CoCu (space group P-6m2, No. 187), at 2 GPa
functional: LAK
remark: doubtful: it includes the strain energy of another functional's geometry
enthalpy relative to the P3m1 structure: 28.66 meV/atom